Na2ZrI6 in R-3 by r²SCAN+rVV10 -> electric field gradient (EFG) Vzz at sodium nuclei 0.042 ×10²¹ V/m², ηQ(Na) 0.00, Na quadrupolar coupling magnitude 0.105 MHz, highest-frequency Na NQR line 0.052 MHz, electric field gradient (EFG) Vzz at zirconium nuclei -0.77 ×10²¹ V/m², ηQ(Zr) 0.00
Ca2Fe2CP2 in C2/m by DFT (r2SCAN) -> product of resistivity and electron mean free path along the least favourable axis 318 ×10⁻¹⁶ Ω m²
BiInSe in Pnma by r²SCAN+SOC -> magnitude of the valence-band spin splitting 0.00 meV, valence-band linear Rashba/Dresselhaus spin-splitting coefficient 0.00 eV Å, SOC-induced conduction-band spin splitting 0.00 meV, spin-splitting strength α in the conduction band 0.00 eV Å
monoclinic LiSnF₅ in #15 by r²SCAN shifted to the HSE06 gap -> photon energy hν at the 1 per micron onset of direct absorption 7.65 eV, calculated E_onset − Eg 0.39 eV, photon energy hν at the 10 per micron onset of direct absorption 8.06 eV, linear absorption coefficient (direct transitions, 589 nm) 0.00 per μm, photovoltaic efficiency limit of a 0.5 μm film from direct optical transitions 0.0 %
triclinic C₁₈H₃₄N₄NiO₁₄ in #2 by r²SCAN+rVV10 -> nickel site moment 1.68 Bohr magnetons
orthorhombic Pd₃Au₂Bi in #65 by DFT (r2SCAN) -> unscreened intraband plasma energy 4.49 eV, minimum unscreened plasma energy over polarizations 3.72 eV, plasmonic quality factor −ε1/ε2 at 633 nm 0.05, solar absorptance at zero transmittance 37 %, luminous transmittance of a 10 nm thick film 17 %, spectral width of the indefinite-permittivity range 0.00 eV
monoclinic C₇H₁₄O₆P₂ in #15 by r²SCAN+rVV10 -> nearest-neighbour bond length d(C–H) 1.09 angstrom, nearest-neighbour bond length d(C–O) 1.45 angstrom, nearest-neighbour bond length d(P–O) 1.48 angstrom, nearest-neighbour C–C distance 1.53 angstrom
Al2Te3 in R3 by r²SCAN+rVV10 -> conduction-band effective mass 0.33 m0
orthorhombic La₃ZnGe₃ in #44 by DFT (r2SCAN) -> slope of ln(magnetic moment) vs. ln(volume) -0.45, K 68.2 GPa
rhombohedral LiNpNSe in #166 by hybrid DFT (HSE06) -> calculated energy band gap 1.88 eV
Zr4Cu2S in C2/m by DFT (r2SCAN) -> average volume per atom 18.9 A^3/atom
Pb2FePaO8 in Cmmm by DFT (r2SCAN) -> Pa 6d orbital occupancy per atom 1.5, centre of gravity of the occupied Pa 6d states with respect to the top of the valence band -3.65 eV, Pa 5f orbital occupancy per atom 1.5, centre of gravity of the occupied Pa 5f states with respect to the top of the valence band -2.24 eV, O 2p orbital occupancy per atom 4.8, centre of gravity of the occupied O 2p states with respect to the top of the valence band -2.58 eV